First-principles data

r2SCAN with a full core hole run on amorphous In-Zn oxide (In:Zn = 2:1), O atom (neighbours Zn at 1.97 Å (which has 4 O), In at 2.05 Å (6 O), In at 2.15 Å (5 O), Zn at 2.30 Å (5 O)), defect-free, quenched sample 1, 1 eV broadening, energy scale calibrated to ZnO's measured peak (remark: not checked against measurements; a learned potential made the glass) finished: cross section at the 1st of 3 maxima in the O K-edge NEXAFS spectrum = 0.91 Mb, σ_abs at O K-edge peak 2 of 3 = 0.77 Mb, O K-edge XAS peak height (absolute cross section, 3rd of 3 peaks) = 0.83 Mb
HSE06 at r2SCAN's lattice run on magnesium oxide, H_{i}–Ti_{Mg} complex, charge 0, C3v symmetry, local vibrational mode: the highest of 2, mainly a stretch of Ti-H finished: harm. freq. = 2053 cm⁻¹
DFT (PBEsol) run on scandium trialuminide [No. 221], Ir randomly substituted for Al, 12.0 per 100 lattice sites, or 16% of the Al sites finished: mass per unit volume = 5.19 g cm⁻³, ΔV/V0 vs. the defect-free crystal with equal site count (uncertainty ≥ 0.5 percentage points) = -3.1 %
r2SCAN meta-GGA run on silicon, Au_{Si}–Al_{Si} complex, in its lowest form at each charge finished: charge-state -1 relaxation volume, Fermi level pinned to the valence band edge = 6.8 Å3, relaxation volume for q = -1, EF at the CBM = 9.6 Å3, biaxial strain coefficient of the defect formation energy ((001) plane, tensile positive), lowest value over all orientations, charge state -1, Fermi energy at the valence-band edge = -95 meV/%, (dE_f/dε_∥)_max over orientations, (001) biaxial strain, tension positive, q = -1, EF = E_VBM = -31 meV/%, lowest slope of formation energy vs. tensile strain among defect orientations, uniaxial stress along [110], charge -1, Fermi level at the valence band maximum = -121 meV/%, max. dE_f/dε over orientations (uniaxial stress ∥ [110], tensile ε > 0, q = -1, EF = E_VBM) = 33 meV/%
LAK on r2SCAN geometries run on amorphous Ga-Zn oxide (Ga:Zn = 1:5), Zn atom (bonded to 4 O; 3.69 Å from the defect) at an O vacancy (charge 0; the missing O was bonded to 1 Ga and 3 Zn; nearest metals Ga at 1.4 Å, Zn at 1.7 Å, Zn at 2.0 Å, Zn at 2.3 Å and Zn at 3.4 Å) (remark: such values missed their lab check; a learned potential made the glass) finished: zinc-67 quadrupolar coupling C_Q = 22.1 MHz
r2SCAN meta-GGA run on polar orthorhombic (Pca21) ZrO2 with La on 6.25% of the cation sites and compensating vacancies on 1.56% of the O sites, (001) film at 0% biaxial strain, one quasi-random Zr30La2O63 cell, uniform polarization reversal with the polar and spacer layers swapping roles (remark: the same calculation in r2SCAN+rVV10 missed its lab check; real films switch at far lower fields) finished: intrinsic switching field from the maximum slope of the energy path, forward = 7.5 MV/cm, Ec,int from the path's maximum slope, backward direction = 3.6 MV/cm
r2SCAN+rVV10 run on β-Si3N4(0001) with 6.0 NH2 and 6.0 NH per nm², band of the symmetric C-H stretch of CH3 bonded to O (2 modes per cell) at the reacting site after the step N-H* + SiPh(OMe)3 → N-SiPh(OMe)2* + MeOH, 1.5 nm² cell (remark: the product may have lower forms) finished: mean bond distance of the stretching bonds = 1.096 Å, longitudinal interatomic force constant (Cartesian IFC) of the bond = 29.0 eV/Å²
HSE06 hybrid DFT run on alpha-aluminum oxide, Zn_{Al}–Zn_{Al} complex, charge -1, spin 1/2, about C1 symmetry, nucleus: O with 2 Al at 1.86 to 1.96 Å and 2 Zn at 1.96 to 2.08 Å, with the most spin (remark: HSE06, which gave the structure, may spread the hole too far) finished: p-projected spin magnetization within the atom's PAW sphere = 0.415 electrons
RPBE run on Ti on the Co site at the CSL interface between Si-terminated CoSi2(111) and Ta-terminated TaN(0001) in the WC structure, one solute atom per 0.86 nm², matched at 7:12 surface cells, rotated by 10.9°, TaN strained by -2.2% and -2.2% (remark: not checked against measurements; an idealized interface, with no sites tried inside the TaN) finished: segregation energy from its most stable form, off the lattice sites beside an empty Co site, in bulk CoSi2 (negative if bound) (most stable site) = -0.78 eV
HISS run on O vacancy near the interface of an amorphous Al2O3 layer on a WSe2 monolayer, 4.3 Å into the amorphous Al2O3 from interface 2, at a site bonded to 3 Al (remark: one site in one model; shallow levels aren't counted; includes a wider rearrangement of the stack; the defect moves or rebonds away from this site; a lower structure may be missing) finished: q (stable for all EF in the 1L-WSe2 gap) = 2 e
r2SCAN meta-GGA run on amorphous phase of In-Ga-Zn-O with 1:3:6 cation stoichiometry, In atom (bonded to 6 O at 2.07 to 2.36 Å), defect-free, quenched sample 7 (remark: such values missed their lab check, which had only other elements; a learned potential made the glass; the sign means little, as η is near 1) finished: ¹¹⁵In NQCC (C_Q) = 236 MHz, asymmetry parameter of the nuclear quadrupole interaction = 0.99
ωB97M-V/SMD//B3LYP-D4 run on aqueous cleavage of the Si-O bond of Si(C(CH3)3)(OH)2-OSiH3 (a cluster model of a low-k film or a silane's monolayer) by water (helped by H3PO4), 3 further explicit waters, etchant at 1 mol/L, associative path (remark: this method missed its lab check) finished: activation free energy at 25 °C (largest rise from the reactants or any earlier minimum) = 115.0 kJ mol⁻¹, common logarithm of the transition-state theory (TST) rate per bond per second in 1 molar etchant at 25 °C = -7.4, log k2 (Eyring, per bond, k2 in M⁻¹ s⁻¹, 25 °C, infinite dilution) = -7.4
transition-state theory with Eckart tunneling on ωB97M-V//ωB97X-D3(BJ) run on gas-phase protolysis of SiH2(CH3)(N(CH3)2) by H2 to SiH3N(CH3)2 + CH4 (remark: this method missed its lab check on rates) finished: base-10 logarithm of the high-pressure-limit probability of reaction per collision at 100 °C = -41.2, base-10 logarithm of the high-pressure-limit probability of reaction per collision at 200 °C = -33.5, base-10 logarithm of the high-pressure-limit probability of reaction per collision at 300 °C = -28.4, base-10 logarithm of the high-pressure-limit probability of reaction per collision at 400 °C = -24.8
PBEsol on r2SCAN geometries run on chlorinated monoclinic-phase HfO2(-111), 2.3 nm⁻² terminal Cl plus 6.9 nm⁻² bridging Cl, recoil ejection of HfCl3 from the surface, kick along the outward normal to the group HfCl3 as a whole with ligands that it shared with its neighbours, which has 4 Hf-O and 5 Cl-Hf bonds to the surface and whose Hf lies 2.16 Å below the highest atom, 1.31 nm² cell at 0 K (remark: not checked against measurements) finished: frozen-fragment dissociation energy for loss of neutral HfCl3 = 14.93 eV
r2SCAN ΔSCF run on amorphous Ga-Zn oxide (Ga:Zn = 1:2), O atom (of a hydroxyl; neighbours Zn at 1.87 Å (which has 4 O), Zn at 1.93 Å (4 O); H at 0.972 Å; 0.97 Å from the defect) at interstitial H (charge +1; as a hydroxyl; nearest metals Zn at 2.4 Å, Zn at 2.5 Å, Ga at 2.6 Å, Zn at 2.7 Å and Ga at 3.4 Å) (remark: a learned potential made the glass; includes a lasting rearrangement of the glass; without the cell's charged background, about 0.2 eV higher per unit of positive charge) finished: XPS chemical shift ΔEb of the O 1s level relative to its mean in the defect-free film = 0.84 eV
r2SCAN+rVV10 run on pristine bixbyite-type Y2O3(111), Cl atom (bonded to 3 Y of the surface) of reacted SiMe3Cl (split into C3H9Si (on O and Y) and Cl (on Y)), coverage 0.52 per nm² (remark: other products may be lower) finished: closest Cl–Y contact distance to the surface = 2.89 Å, maximum bond length r_max(Cl–Y_surf) = 3.00 Å, perpendicular height above the outermost heavy atom of the adsorbate-free substrate = 0.9 Å
HSE06 on r2SCAN geometries run on amorphous phase of In-Ga-Zn-O with 1:2:1 cation stoichiometry, Ga atom (bonded to 5 O at 1.85 to 2.10 Å), defect-free, quenched sample 7 (remark: such values missed their lab check; a learned potential made the glass) finished: nuclear quadrupole coupling constant C_Q of ⁷¹Ga = -11.6 MHz
DFT (PBEsol) run on pristine Ag(111), band of the antisymmetric deformation of CH3 bonded to Si (mixed with the antisymmetric deformation of CH3 bonded to N; 6 modes per cell) at the reacting site after the step SiMe3(NMe2) → SiMe3* + NMe2*, 1.2 nm² cell (remark: not checked against measurements; the product may have lower forms) finished: infrared intensity per cell for polarization perpendicular to the surface = 3.0 km/mol
r2SCAN molecular dynamics run on free sheet of graphene, one impact of a neutral 5 eV Cl atom, incident along the normal, on a line that passes 1.10 Å from C at the top and 1.11 Å from C at the top, slab at 0 K (remark: one trajectory, not a mean) finished: maximum depth d_max of Cl below the topmost host atom (negative above it) = -1.50 Å, shortest distance reached between the projectile and any carbon atom = 2.02 Å, maximum C recoil energy in the slab = 0.44 eV
r2SCAN meta-GGA run on amorphous In-Ga-Zn oxide (In:Ga:Zn = 1:4:1), O atom (bonded to 1 In and 2 Ga; 3.84 Å from the defect) at an O vacancy (charge 0; the missing O was bonded to 3 Ga; nearest metals Ga at 1.5 Å, Ga at 1.7 Å, Ga at 2.5 Å, Ga at 3.3 Å and Ga at 3.5 Å) (remark: not checked against measurements; a learned potential made the glass; with the core hole its sign may differ) finished: initial-state contribution to the O 1s binding energy shift from the average over O atoms in the defect-free film = -0.29 eV, ΔEB(O 1s, initial state) with respect to the same site in the defect-free cell = -0.03 eV
ωB97X-D3(BJ) run on gaseous YCl2(NiPr2)⁻, doublet, rearranged, anion of: dichloro(diisopropylamido)yttrium finished: Hirshfeld charge on Y = 0.18 e, Hirshfeld charge per Cl atom = -0.40 e, Hirshfeld spin density on Y = 0.89, Hirshfeld spin density on each chlorine atom = 0.02
RPBE run on migration of the complex of substitutional Mg and a vacancy on Ni sites along the Σ3 (111) symmetric tilt grain boundary about [1-10] in CsCl-structured NiAl (remark: not checked against measurements; a path might leave an antisite behind; a lower path may exist) finished: diffusion barrier along [1-10] = 2.32 eV, diffusion barrier along [11-2] = 2.32 eV, lowest-direction migration energy relative to bulk = -0.10 eV, migration barrier in the easiest direction minus the bulk's, plus the segregation energy = -0.86 eV
r2SCAN+rVV10 run on m-HfO2 (001) slab in vacuum (P21/c, 6 cation layers), 2×1 cell, bare, doped with 1 La for Hf and 1 interstitial H per 53 Å² cell, dopants in the outermost cation layer (remark: not checked against measurements) finished: layer-resolved mean bond-vector change on doping, cation layer 1 from the dopant side = 0.35 Å, layer-resolved mean bond-vector change on doping, cation layer 2 from the dopant side = 0.10 Å, layer-resolved mean bond-vector change on doping, cation layer 3 from the dopant side = 0.04 Å, layer-resolved mean bond-vector change on doping, cation layer 4 from the dopant side = 0.02 Å, layer-resolved mean bond-vector change on doping, cation layer 5 from the dopant side = 0.01 Å, layer-resolved mean bond-vector change on doping, cation layer 6 from the dopant side = 0.01 Å
rev-vdW-DF2 run on reaction Rh(acac)(CO)2* + O* → Rh(CO)2* + CH3C(O)2CHC(CH3)O* on Rh(100), acac: acetylacetonate (remark: this method missed its lab check; only an estimate, as no saddle converged) finished: reaction barrier referenced to the separately adsorbed reactants = 2.63 eV
RPBE on r2SCAN geometries run on ditantalum nitride [No. 162], vacancy-assisted In migration, on Ta's site, paired with a vacancy of Ta (remark: not checked against measurements) finished: solute–vacancy binding energy (positive = attractive) = 0.44 eV
BEEF-vdW on rev-vdW-DF2 geometries run on clean (110) facet of RuAl, ordered monolayer of the phosphonic acid C12H27O3P (R-PO(OH)2 → RPO3H* + ½ H2, R = dodecyl) (remark: not checked against measurements; r2SCAN+rVV10's magnetism here may be an artefact; a small difference, which magnifies errors) finished: grafting energy per additional molecule between grafting densities of 3.19 and 3.99 nm⁻² (negative = favourable) = -2.4 eV
HSE06 hybrid DFT run on luzonite Ga3AlAs4, Rh_{Al}, an ordered alloy finished: nearest-neighbor Rh-As distance (charge state -2) = 2.39 Å, Δr(Rh) from the lattice site, q = -2 = 0.21 Å
ωB97M-V//ωB97X-D3(BJ) run on vapor-phase exchange reaction of Sn(CH3)4 with SiH3N(CH3)2 yielding Sn(N(CH3)2)(CH3)3 and SiH3CH3 finished: Eckart κ(T) for the highest transition state at T = 100 °C = 1, Eckart κ(T) for the highest transition state at T = 200 °C = 1, Eckart κ(T) for the highest transition state at T = 300 °C = 1, Eckart κ(T) for the highest transition state at T = 400 °C = 1
r2SCAN on HSE06 geometries run on HZO [No. 7], La_{Hf}–F_{O} complex, polar orthorhombic phase, Hf and Zr in alternate (001) planes, charge -1, spin 1/2, on the O site with 1 Hf and 2 Zr at a mean 2.11 Å, about C1 symmetry, nucleus: F with 2 Zr at 2.16 to 2.19 Å and 1 La at 2.44 Å, part of the defect, 2.16 Å from the atom with the most spin (remark: in a test radical the isotropic part was over 25% off the all-electron value) finished: ¹⁹F isotropic hfc constant = 4.91 MHz, ¹⁹F dipolar hyperfine coupling T (A∥ = A_iso + 2T) = 6.06 MHz
r2SCAN on HSE06 geometries run on aluminum nitride, V_{Al}–Hf_{Al} complex, charge -1, spin 1/2, about C1 symmetry, nucleus: Al with 4 N at 1.87 to 1.89 Å, 1.89 Å from the atom with the most spin (remark: the sign means little, as η is near 1) finished: aluminum-27 nuclear quadrupole coupling eQV_zz/h = -4.14 MHz
HSE06 hybrid DFT run on sinoite (disilicon dinitride oxide), H_{i}–N_{O} complex, in its lowest form at each charge (remark: the supercell may bias an open shell's anisotropy; not checked against measurements) finished: defect level E(+1/0) − Ev, hydrostatic strain with ΔV/V₀ = -1.5% = 0.042 eV, defect level E(+1/0) − Ev, hydrostatic strain with ΔV/V₀ = +1.5% = 0.003 eV, (+1/0) charge transition level above the VBM at -2% biaxial strain in the (001) plane = 0.170 eV, (+1/0) charge transition level above the VBM at -1% strain under uniaxial stress along [100] = 0.070 eV
HSE06 on r2SCAN geometries run on low-density a-InGaZnO4 model with ρ = 5.53 g·cm⁻³, Ga atom (bonded to 5 O; to 6 O without the defect; 3.87 Å from the defect) at an O vacancy with one H 2.7 Å away (charge -1; as H on metal; the missing O was bonded to 1 Ga and 2 Zn; the metals nearest to the vacant site are Ga at 1.4 Å, Zn at 1.8 Å, Ga at 2.9 Å, Zn at 3.4 Å and Ga at 3.7 Å) (remark: such values missed their lab check; a learned potential made the glass; metals trap two of the electrons, and in HSE06 such forms are almost never as stable as charge +1) finished: nuclear quadrupole coupling constant C_Q of ⁷¹Ga = -28.8 MHz